First-principles data

Q: What does r2SCAN meta-GGA give for Ti5CuSb3 (P63/mcm)?
A: The Ti RMS displacement per axis at 298 K is 0.074 Å, the Cu RMS displacement per axis at 298 K is 0.092 Å and the Sb RMS displacement per axis at 298 K is 0.069 Å.

Task: estimate the r2SCAN meta-GGA result for ortho-II Ba4Y2Cu6O13.
Answer: Ba RMS displacement per axis at 298 K 0.082 Å, Y RMS displacement per axis at 298 K 0.070 Å, Cu RMS displacement per axis at 298 K 0.079 Å and O RMS displacement per axis at 298 K 0.094 Å

Task: estimate the r2SCAN meta-GGA result for layered LiRhO2 (R-3m).
Answer: Li RMS displacement per axis at 298 K 0.145 Å, Rh RMS displacement per axis at 298 K 0.059 Å and O RMS displacement per axis at 298 K 0.076 Å

Task: estimate the r2SCAN meta-GGA result for orthorhombic InVO4.
Answer: In RMS displacement per axis at 298 K 0.076 Å, V RMS displacement per axis at 298 K 0.071 Å and O RMS displacement per axis at 298 K 0.094 Å

Task: estimate the r2SCAN meta-GGA result for YScSe3 (Pnma).
Answer: Y RMS displacement per axis at 298 K 0.112 Å, Sc RMS displacement per axis at 298 K 0.094 Å and Se RMS displacement per axis at 298 K 0.102 Å

Q: What does r²SCAN+rVV10 give for Cu(OH)F (P21/c)?
A: The Cu RMS displacement per axis at 298 K is 0.092 Å, the O RMS displacement per axis at 298 K is 0.094 Å, the H RMS displacement per axis at 298 K is 0.145 Å and the F RMS displacement per axis at 298 K is 0.113 Å.

Task: estimate the r2SCAN meta-GGA result for TlInS2 (R-3m).
Answer: Tl RMS displacement per axis at 298 K 0.166 Å, In RMS displacement per axis at 298 K 0.101 Å and S RMS displacement per axis at 298 K 0.103 Å

Task: estimate the r2SCAN meta-GGA result for orthorhombic Ca2Sn.
Answer: Ca RMS displacement per axis at 298 K 0.126 Å and Sn RMS displacement per axis at 298 K 0.114 Å

Task: estimate the r2SCAN meta-GGA result for scheelite-type BaMoO4 (I41/a).
Answer: Ba RMS displacement per axis at 298 K 0.097 Å, Mo RMS displacement per axis at 298 K 0.091 Å and O RMS displacement per axis at 298 K 0.123 Å

Task: estimate the r2SCAN meta-GGA result for Sr4NF5 (Immm).
Answer: Sr RMS displacement per axis at 298 K 0.089 Å, N RMS displacement per axis at 298 K 0.093 Å and F RMS displacement per axis at 298 K 0.119 Å

Task: estimate the r2SCAN meta-GGA result for Fe5SiB2 (I4/mcm).
Answer: Fe RMS displacement per axis at 298 K 0.062 Å, Si RMS displacement per axis at 298 K 0.061 Å and B RMS displacement per axis at 298 K 0.068 Å

Q: What does r2SCAN meta-GGA give for Ti5CN4 (R-3m)?
A: The Ti RMS displacement per axis at 298 K is 0.056 Å, the C RMS displacement per axis at 298 K is 0.055 Å and the N RMS displacement per axis at 298 K is 0.057 Å.

Task: estimate the r²SCAN+rVV10 result for Cs4SnBr6 (R-3c).
Answer: Cs RMS displacement per axis at 298 K 0.185 Å, Sn RMS displacement per axis at 298 K 0.145 Å and Br RMS displacement per axis at 298 K 0.181 Å

Task: estimate the r2SCAN meta-GGA result for ordered Ba0.8Sr0.2F2 (I4/m).
Answer: Ba RMS displacement per axis at 298 K 0.089 Å, Sr RMS displacement per axis at 298 K 0.090 Å and F RMS displacement per axis at 298 K 0.112 Å

Q: What does r2SCAN meta-GGA give for perovskite LuGaO3 (Pnma)?
A: The Lu RMS displacement per axis at 298 K is 0.064 Å, the Ga RMS displacement per axis at 298 K is 0.059 Å and the O RMS displacement per axis at 298 K is 0.072 Å.

Q: What does r2SCAN meta-GGA give for fergusonite LaNbO4 (C2/c)?
A: The La RMS displacement per axis at 298 K is 0.076 Å, the Nb RMS displacement per axis at 298 K is 0.077 Å and the O RMS displacement per axis at 298 K is 0.099 Å.

Q: What does r2SCAN meta-GGA give for CuCr4GeS8 (F-43m)?
A: The Cu RMS displacement per axis at 298 K is 0.101 Å, the Cr RMS displacement per axis at 298 K is 0.077 Å, the Ge RMS displacement per axis at 298 K is 0.083 Å and the S RMS displacement per axis at 298 K is 0.083 Å.

Task: estimate the r2SCAN meta-GGA result for Ba2AlTaO6 (R-3m).
Answer: Ba RMS displacement per axis at 298 K 0.079 Å, Al RMS displacement per axis at 298 K 0.066 Å, Ta RMS displacement per axis at 298 K 0.057 Å and O RMS displacement per axis at 298 K 0.079 Å

Task: estimate the r2SCAN meta-GGA result for TlAgZnF6 (P-31c).
Answer: Tl RMS displacement per axis at 298 K 0.139 Å, Ag RMS displacement per axis at 298 K 0.141 Å, Zn RMS displacement per axis at 298 K 0.133 Å and F RMS displacement per axis at 298 K 0.164 Å

Task: estimate the r2SCAN meta-GGA result for Zn2(AsO4)(OH) (Pnnm).
Answer: Zn RMS displacement per axis at 298 K 0.098 Å, H RMS displacement per axis at 298 K 0.170 Å, As RMS displacement per axis at 298 K 0.073 Å and O RMS displacement per axis at 298 K 0.104 Å

Q: What does r²SCAN+U give for FeInF6 (P-31c)?
A: The Fe RMS displacement per axis at 298 K is 0.086 Å, the In RMS displacement per axis at 298 K is 0.086 Å and the F RMS displacement per axis at 298 K is 0.118 Å.

Task: estimate the r²SCAN+rVV10 result for gamma-GaSe.
Answer: Ga RMS displacement per axis at 298 K 0.108 Å and Se RMS displacement per axis at 298 K 0.104 Å

Q: What does r2SCAN meta-GGA give for Pu(BH4)2 (R-3m)?
A: The Pu RMS displacement per axis at 298 K is 0.109 Å, the B RMS displacement per axis at 298 K is 0.112 Å and the H RMS displacement per axis at 298 K is 0.178 Å.

Q: What does r2SCAN meta-GGA give for MoSi2-type FeAl2 (I4/mmm)?
A: The Fe RMS displacement per axis at 298 K is 0.059 Å and the Al RMS displacement per axis at 298 K is 0.068 Å.